Calculated properties

At the HSE06 on r2SCAN geometries level, an O atom (bonded to 1 Ga and 2 Zn; 3.11 Å from the defect) at an O vacancy holding one H (charge +1; as H on metal; the missing O was bonded to 1 Ga and 3 Zn; nearest metals Ga at 1.7 Å, Zn at 2.0 Å, Zn at 2.3 Å, Zn at 2.6 Å and Ga at 3.8 Å) in low-density amorphous InGaZnO4 (4.75 g/cm³) (remark: such values missed their lab check; a learned potential made the glass) shows a quadrupole coupling C_Q of ¹⁷O of 3.85 MHz.